Simulation summary

crystal  space group  theory  result
pyrochlore manganese pyroantimonate  -  r2SCAN+U  ρ_calc 5.89 g cm⁻³; E_compound − E_competing phases 33 meV per atom
Li2MnGaN4  I-4  r2SCANh  calculated lowest direct bandgap 1.37 eV; ρ_calc 3.72 g cm⁻³; E_compound − E_competing phases 387 meV per atom
CsFeSiO4  C2  HSE06  calculated band gap 3.97 eV
Ta₂MoFe₆  P6₃/mmc  r²SCAN  ρ_calc 10.98 g cm⁻³; E_compound − E_competing phases 50 meV per atom; atomisation energy per atom 5.53 eV/atom; DOS(E_F) 0.68 per eV per atom
Ti2WO6  P-1  r2SCAN+U  cell volume per atom 12.1 Å³ per atom
MoBe₁₂  I4/mmm  r²SCAN  ΔH_f -0.13 eV/atom
Cu₂Sn₃SiN₄  R3̄m  r2SCAN+rVV10  ρ_calc 6.71 g cm⁻³; E_compound − E_competing phases 364 meV per atom; atomisation energy per atom 4.23 eV/atom; DOS(E_F) 0.28 per eV per atom
CaBi2SiO6  P21/c  r²SCAN  ΔH_f -2.28 eV/atom
Gd3Ni2Pb  P21/m  r²SCAN  magnetic moment 3.74 μ_B/atom
V₄Mo₃O₁₉  P2₁/m  r2SCAN+rVV10  magnetic moment 0.00 μ_B/atom
LaHfNbO₅  Pbca  r2SCAN+rVV10  ρ_calc 7.93 g cm⁻³; E_compound − E_competing phases 61 meV per atom; atomisation energy per atom 7.47 eV/atom
CoIn₂GaO₆  Amm2  r²SCAN  modulus of rigidity (G) 77 GPa; elastic modulus (E) 203 GPa